DFT results

LAK on r²SCAN geometries run on amorphous In-Ga-Zn-O (In:Ga:Zn = 1:2:1), O atom (bonded to 1 In and 2 Ga; 3.79 Å from the defect) at an O vacancy (charge 0; the missing O was bonded to 2 Ga and 1 Zn; nearest metals Zn at 1.6 Å, Ga at 1.6 Å, Ga at 1.6 Å, Ga at 3.1 Å and Ga at 3.3 Å) (remark: such values missed their lab check; a learned potential made the glass) finished: quadrupole coupling C_Q of ¹⁷O = 6.08 MHz
rev-vdW-DF2 run on adlayer of tmeda on Ni(111), 1.32 nm² cell, tmeda: tetramethylethylenediamine finished: work function (0.8 per nm²) = 3.81 eV, mean Bader charge per adsorbate (0.8 per nm²) = 0.13 e, work function (1.5 per nm²) = 3.33 eV, mean Bader charge per adsorbate (1.5 per nm²) = 0.07 e, work function (2.3 per nm²) = 2.92 eV, mean Bader charge per adsorbate (2.3 per nm²) = 0.02 e
r²SCAN+rVV10 run on Gd-doped polar orthorhombic ZrO2 (Pca2₁) with Gd on 6.25% of cation sites and charge-compensating vacancies on 1.56% of O sites, lattice-matched to the polar phase's (001) plane under -2% biaxial strain, own minimum-energy orientation, cation disorder from a single Zr30Gd2O63 SQS (remark: not checked against measurements) finished: shortest edge of the pseudocubic cell = 4.986 Å, middle edge of the pseudocubic cell = 5.171 Å, longest edge of the pseudocubic cell = 5.307 Å
optB88-vdW//rev-vdW-DF2 run on reaction Hacac* → acac* + H* on Ni/Si-terminated NiSi(111), Hacac: acetylacetone (enol), acac: acetylacetonate (remark: the same calculation in rev-vdW-DF2 missed its lab check) finished: activation barrier from the adsorbed reactant = 0.31 eV, energy of the transition state relative to the gas-phase reactant = -1.42 eV
RPBE//rev-vdW-DF2 run on surface reaction Al(Me-amd)(CH3)(ads) → Al(Me-amd)(ads) + CH3(ads) on Al3Sc(111) (Al/Sc termination), Me-amd: N,N'-dimethylacetamidinate (remark: this method puts whole depositions too far uphill) finished: reaction energy (each species adsorbed separately) = 0.34 eV
r²SCAN+rVV10//rev-vdW-DF2 run on SiF3I adspecies on the Si-terminated (011) surface of IrSi (cell axes b < a < c) (remark: the same calculation in rev-vdW-DF2 missed its lab check on binding energies) finished: harmonic free energy of adsorption at 10 Pa (200 °C) = 0.71 eV, harmonic free energy of adsorption at 10 Pa (300 °C) = 0.95 eV, harmonic free energy of adsorption at 10 Pa (400 °C) = 1.19 eV
transition-state theory on HSE06-D3(BJ)//r²SCAN+rVV10 with a ωB97M-V cluster correction run on H-covered Si(110) surface, apart from the reacting sites, reaction AsH3(g) → AsH2* + H* (dissociative adsorption; AsH2 goes to the Si atom and H to the Ge atom) at two bonded surface atoms (bare Si and bare Ge), A = 1.25 nm² per surface cell (remark: r2SCAN+rVV10 missed its lab check on barriers) finished: log10 of the rate constant of crossing the barrier in s⁻¹ (from the adsorbed state, 800 °C) = 9.1, log10 of the rate constant of crossing the barrier in s⁻¹ (from the adsorbed state, 1000 °C) = 9.7
r²SCAN on r²SCAN+rVV10 geometries run on bare Ru(0001) slab, adsorbed product of the step NMe2* → MeN=CH2* + H* (earlier: NMe2 is adsorbed alone), at a coverage of 0.99/nm² (remark: the product may have lower forms) finished: work function with the adsorbate = 4.47 eV
DFT-HSE06 run on Re substitutional at the S site of freestanding single-layer 2H-MoS2 (remark: a hybrid suits the metal reservoir poorly; not checked against measurements) finished: formation energy when neutral (from hcp Re and α-S) = 5.84 eV
r²SCAN + spin-orbit coupling + Boltzmann transport with a constant relaxation time run on orthorhombic BaPdSb2 (space group Cmcm), after r2SCAN structural relaxation, unit cell with a < c < b (remark: the same calculation in r2SCAN missed its lab check on Hall coefficients for a constant mean free path; without dispersion, so weakly bound layers or chains may lie too far apart; so anisotropic that a polycrystal's value can lie far from the mean) finished: ordinary weak-field Hall coefficient at 295 K (negative if electron-like) (field along a) = -5.13 ×10⁻¹⁰ m³/C, ordinary weak-field Hall coefficient at 295 K (negative if electron-like) (field along b) = 2.56 ×10⁻¹⁰ m³/C, ordinary weak-field Hall coefficient at 295 K (negative if electron-like) (field along c) = 10.2 ×10⁻¹⁰ m³/C, ordinary weak-field Hall coefficient at 295 K (negative if electron-like) (averaged over directions) = 2.53 ×10⁻¹⁰ m³/C
r²SCAN+rVV10 run on wurtzite GaN with B on 8.33% of the cation sites, (0001) film at +3% biaxial strain, one quasi-random Ga44B4N48 cell finished: mean Bader charge of Ga = 1.65 e, mean Bader charge of B = 2.17 e, mean Bader charge of N = -1.69 e
r²SCAN+rVV10 run on MeSO3H adsorbed on α-cristobalite SiO2(101) with 4.9 single silanols per nm², molecularly adsorbed at 0.61 per nm² finished: shortest hydrogen bond (O-H···O, from the adsorbate's H to the acceptor) = 1.61 Å, largest change in S-O bond length on adsorption = -0.049 Å, largest change in O-H bond length on adsorption = 0.036 Å
DFT-r2SCAN run on amorphous In-Zn oxide (In:Zn = 2:1), O atom (bonded to 2 In and 2 Zn; 2.48 Å from the defect) at an O vacancy holding two H (charge 0; as two H on metals; the missing O was bonded to 4 In; nearest metals In at 2.1 Å, In at 2.2 Å, In at 2.7 Å, In at 3.0 Å and In at 3.5 Å) (remark: not checked against measurements; a learned potential made the glass; the structure isn't a minimum in HSE06; with the core hole its sign may differ) finished: initial-state O 1s binding-energy shift (relative to its element's mean in the defect-free film) = 0.03 eV, initial-state O 1s binding-energy shift (relative to the same atom without the defect) = -0.30 eV
r²SCAN with half a core hole run on low-density a-InGaZnO4 (ρ = 5.24 g/cm³), O atom (of a hydroxyl; neighbours Ga at 2.02 Å (which has 5 O), In at 2.06 Å (5 O); H at 0.981 Å; 0.98 Å from the defect) at interstitial H (charge +1; as a hydroxyl; nearest metals Ga at 2.5 Å, Ga at 2.6 Å, Zn at 2.6 Å, In at 2.7 Å and Ga at 2.9 Å), broadened by 1 eV, energy scale aligned to the experimental peak of ZnO (remark: not checked against measurements; a learned potential made the glass) finished: peak cross-section of the O K-edge absorption (1st of 2 peaks) = 0.52 Mb, peak cross-section of the O K-edge absorption (2nd of 2 peaks) = 1.22 Mb
HISS run on +2 charge state of a peroxide created by self-trapping of holes in a-In-Ga-O (In-to-Ga ratio of 3 to 1), localized within a few Å of an O site at the valence band maximum, originally coordinated by one Ga (1.82 Å) and two In (2.06, 2.10 Å) (remark: a learned potential made the glass; not checked against measurements, and a related check on crystals missed; one site in one model) finished: transition level below conduction band (+2/0) = 1.44 eV, transition level above valence band (+2/0) = 1.78 eV
r²SCAN with HSE06 band edges run on wurtzite AlN (space group P63mc), S on N's site (remark: a further charge may be stable; this method missed its lab check) finished: highest stable charge = 1 e, lowest stable charge = 0.00 e
r²SCAN+rVV10 run on Mo(110) (clean surface), reaction Ru(tmm)(CO)3 → C7H5O3Ru* + H* (by C-H scission; Ru(tmm)(CO)3 = tricarbonyl(trimethylenemethane)ruthenium) at a full inhibitor layer of (dimethylamino)trimethylsilane (bound by SiMe3(NMe2) → SiC5H14N* + ½ H2; 2.0 per nm²), A = 1.54 nm² per cell (remark: not checked against measurements) finished: reaction energy (from the separated reactants to the adsorbed products) = -1.54 eV
LAK on r²SCAN geometries run on amorphous In-Ga-Zn oxide (In:Ga:Zn = 3:1:1), In atom (neighbours O at 2.04, 2.06, 2.12 and 2.21 Å; H at 1.89 Å; nearest metal Zn at 3.01 Å; 1.89 Å from the defect) at interstitial H (charge 0; as H on metal; nearest metals Zn at 1.7 Å, In at 1.9 Å, In at 3.4 Å, In at 3.5 Å and Zn at 3.6 Å) (remark: a learned potential made the glass; the structure isn't a minimum in HSE06; this form is never the stable one in HSE06) finished: net s spin on the atom (in its PAW sphere) = -0.001 electrons, net p spin on the atom (in its PAW sphere) = 0.010 electrons, net d spin on the atom (in its PAW sphere) = 0.014 electrons
transition-state theory on rev-vdW-DF2//r²SCAN+rVV10 run on Cu(111) (clean surface), reaction Zr(NMe2)4 → C8H23N4Zr* + H* (by C-H scission; Zr(NMe2)4 = tetrakis(dimethylamido)zirconium), lateral cell area 0.88 nm², under 10 Pa of gas (remark: this method missed its lab check on sticking probabilities; assumes that the H is carried off; crowded by its periodic images; with estimated vibrations) finished: log10 of the net rate per site in s⁻¹, ignoring competing reactions (150 °C) = 4.1, log10 of the net rate per site in s⁻¹, ignoring competing reactions (250 °C) = 3.0, log10 of the net rate per site in s⁻¹, ignoring competing reactions (350 °C) = 1.9, log10 of the net rate per site in s⁻¹, ignoring competing reactions (450 °C) = 1.1
DFT-PBEsol run on Hf0.5Zr0.5O2 in the tetragonal P42/nmc phase with 12.5% cerium substitution on the cation sublattice, stress-free, Hf14Zr14Ce4O64 SQS supercell, one configuration (remark: not checked against measurements) finished: theoretical band gap (counting any defect levels) = 2.3 eV
DFT-HSE06 run on interstitial O2 in amorphous InGaZnO_x (In:Ga:Zn = 3:1:2), at a site beside a void where it rests at charge 0 as a triplet O2 molecule, with O bonded to Zn at 2.48 Å, and O bonded to In at 2.46 Å, Fermi level at the conduction band minimum, against O2 gas (remark: a learned potential made the glass; not checked against measurements, and a related check on crystals missed; without dispersion; one site in one model) finished: formation energy (charge 0) = 1.89 eV, formation energy (charge -1) = 1.08 eV, formation energy (charge -2) = 0.51 eV
ωB97M-V/SMD//B3LYP-D4 run on removal of residual Cl from SiO2 via Si–Cl cleavage by OH⁻(aq) in the cluster model Si(OSiH3)(OH)2-Cl, 3 more waters included explicitly, 1 mol dm⁻³ etchant, proceeds directly with no adduct (remark: this method missed its lab check) finished: gas-phase electronic part of the Gibbs energy barrier at 25 °C = 49.6 kJ/mol, continuum solvation part of the Gibbs energy barrier at 25 °C = -11.0 kJ/mol, zero-point part of the Gibbs energy barrier at 25 °C = 1.5 kJ/mol, thermal enthalpy part of the Gibbs energy barrier at 25 °C = -2.7 kJ/mol, entropic (-TΔS) part of the Gibbs energy barrier at 25 °C = 7.9 kJ/mol
transition-state theory on PBE0-D3(BJ) run on the gas-phase reaction Si3H8 + H2O → SiH(SiH3)2(OH) + H2 (remark: not checked against measurements; the barrier from the reactants' complex may be much higher) finished: log10 of the rate per molecule in s⁻¹ under 100 Pa of the co-reactant (200 °C) = -12.7, log10 of the rate per molecule in s⁻¹ under 100 Pa of the co-reactant (300 °C) = -10.0, log10 of the rate per molecule in s⁻¹ under 100 Pa of the co-reactant (400 °C) = -8.1
r²SCAN+rVV10 run on C-substituted ZrO2 (monoclinic, P21/c) with a C cation fraction of 3.12%, stress-free, Zr31CO64 SQS supercell, one configuration (remark: not checked against measurements) finished: Hill bulk modulus = 188 GPa, Hill shear modulus = 88 GPa